Simulation summary

ordered Ba$_{0.5}$Sr$_{0.5}$C$_2$ (P$\bar{1}$, triclinic) by GGA-PBEsol (remark: doubtful) => hole mass (harmonic mean over directions) 3.379 m_e
AlCuMo$_2$ (I4/mmm, tetragonal), on the lattice of V2CuAl by r2SCAN meta-GGA => density of states within about 0.2 eV of the Fermi level 0.454 states/eV per atom, mean Fermi velocity 6.101 10⁵ m/s, Drude plasma energy (mean over directions) 6.485 eV, Drude plasma energy (in the basal plane) 7.164 eV, Drude plasma energy (along c) 4.850 eV, resistivity times mean free path, ρλ (mean over directions) 8.373 10⁻¹⁶ Ω m²
Mg3CdZn4S8 (P3m1) by DD-r2SCANH => calculated smallest direct gap 3.638 eV
PdMg$_2$O$_4$ (Cmmm, orthorhombic) by GGA-PBEsol => hole mass (harmonic mean over directions) 1.865 m_e, shear modulus (Hill average) 73.18 GPa, Young's modulus (Hill average) 181.6 GPa, Poisson's ratio (Hill average) 0.241, longitudinal speed of sound in a polycrystal 6.693 km/s
NaYRuH6 (F-43m), -1.6% biaxial strain in the (111) plane by HSE06 hybrid DFT => calculated band gap 3.98 eV
LaRuAsO (P4/nmm) by r2SCAN+rVV10 => density of states within about 0.2 eV of the Fermi level 0.251 states/eV per atom
Au$_2$RbCs$_3$AsP (Pm, monoclinic) by OFR2 => hole mass (harmonic mean over directions) 1.097 m_e
GaIn$_2$P$_3$ (P3m1, trigonal), -1.5% biaxial strain in the (0001) plane by GGA-PBEsol => energy relative to the unstrained cell 5.136 meV/atom, mean in-plane stress, positive in tension -2.312 GPa
Zn$_2$CdMg$_2$S$_5$ (I$\bar{4}$m2, tetragonal) by HISS => volume 21.8 Å³ per atom
TlBiTe2 (R3m) by vdW-DF3-opt1 (remark: without LO-TO splitting) => highest zone-center phonon 117 cm⁻¹
TiCuAl2 (Imm2), on the lattice of CoCuAl2 by DFT-LDA => density of states within about 0.2 eV of the Fermi level 0.799 states/eV per atom, mean Fermi velocity 3.462 10⁵ m/s
Na$_2$KCsTe$_2$ (P$\bar{3}$m1, trigonal) by PET-OMAD-S (machine-learned potential) => formation energy -0.98 eV per atom
TiMoSiC$_3$ (P3m1, trigonal) by r2SCAN meta-GGA => volume 12.1 Å³ per atom
InKH$_2$F$_4$ (I422, tetragonal) by mBEEF => volume 14.8 Å³ per atom
ZrRuTe (F-43m) by r2SCAN meta-GGA => hole mass (harmonic mean over directions) 0.704 m_e
HfSn$_2$GeP$_4$ (Cm, monoclinic) by HSE06 hybrid DFT => formation energy -0.08 eV per atom
Ba$_2$SiO$_4$ (Fddd, orthorhombic) by SevenNet-l3i5 (machine-learned potential) => formation energy -2.92 eV per atom; vs experiment: Ba2SiO4 (Pnma): formation enthalpy = -549.03 kcal/mol (298 K)
Sc2HfCu (P4/mmm) by MACE-MPA-0 (machine-learned potential) => formation energy -0.12 eV per atom
ZrSiC$_2$ (P3m1, trigonal) by TASK (remark: doubtful) => electron effective mass 0.26 electron masses
monoclinic K<sub>2</sub>TiF<sub>4</sub>Cl<sub>2</sub> (C2/m) by r2SCAN meta-GGA => formation energy -3.04 eV per atom
zinc-blende Si$_{0.5}$Ge$_{0.5}$ (F$\bar{4}$3m, cubic) by MS2 => volume 21.4 Å³ per atom
TaBTe (R-3m) by rVV10 => density of states within about 0.2 eV of the Fermi level 0.170 states/eV per atom, shear modulus (Hill average) 49.49 GPa, Young's modulus (Hill average) 121.3 GPa, elastic constant C11 236.6 GPa, elastic constant C12 64.77 GPa, elastic constant C13 20.62 GPa
ordered InP$_{0.4}$As$_{0.6}$ (Cm, monoclinic) by GFN1-xTB (tight binding) => lowest optical phonon at the zone centre (negative if imaginary) 26.06 cm⁻¹
Ta$_2$C (P$\bar{3}$1m, trigonal) by HSE06 hybrid DFT => formation energy -0.72 eV per atom; vs experiment: Ta2C (hexagonal): formation enthalpy = -202.9 kJ/mol (298 K)